compound & space group & case & functional & remark & result \\
\hline
VSe2 & P-3m1 & - & DFT-LDA & - & DOS within ~0.2 eV of E$_{F}$ 0.794 states/eV per atom; Fermi velocity averaged over the Fermi surface 3.083 10⁵ m/s; maximum spin magnetic moment on a single atom 0.000 Bohr magnetons \\
tetragonal HfZrO$_{4}$ & #88 & under uniaxial strain of +1.6% in the [001] direction & DFT (PBEsol) & - & effective mass of electrons 0.85 m0 \\
Na2MgZnAs2 & P-4m2 & -1% biaxial strain in the (001) plane & DFT-LDA & - & frequency of the lowest Γ-point optical mode (negative values denote imaginary frequencies) 105.9 cm⁻¹ \\
GaAl6P7 & R3m & - & DFT (PBE) & - & average volume per atom 20.9 Å³ per atom \\
orthorhombic Nb$_{3}$CN$_{2}$ & #47 & - & r2SCAN meta-GGA & - & DOS within ~0.4 eV of E$_{F}$ 0.447 states/eV per atom \\
monoclinic K$_{2}$Na$_{2}$H$_{4}$SeS$_{3}$ & #8 & [100]–[010] shear strain: +6.75% & DFT-LDA & - & effective mass of electrons 0.33 m0 \\
orthorhombic BaSnTi$_{2}$O$_{6}$ & #38 & - & r2SCAN meta-GGA & - & E$_{form}$ -2.96 eV atom⁻¹ \\
BaCaZr2O6 & Pmm2 & - & DFT (PBEsol) & - & bulk elastic modulus 141 GPa \\
orthorhombic HfZrSi$_{2}$ & #26 & +0.8% isotropic strain within the (010) plane & DFT (PBE) & - & a 3.828 angstrom; b 5.264 angstrom; length of lattice vector c 7.017 angstrom; density 7.655 g/cm³; average nearest-neighbor distance ⟨d$_{NN}$⟩ 2.609 angstrom; d$_{min}$(Hf–first shell) 2.734 angstrom \\
Mo4SeTe7 & Pm & - & PBE0@PBE & - & calculated energy band gap 1.70 eV \\
tetragonal PbCaV$_{2}$O$_{6}$ & #123 & - & DFT (PBEsol) & doubtful: it includes the strain energy of another functional's geometry & E$_{form}$ -2.59 eV atom⁻¹ \\
HfBiCl & - & 2D sheet, under an in-plane biaxial strain of +1% & r2SCAN meta-GGA & - & calculated energy band gap 0.00 eV \\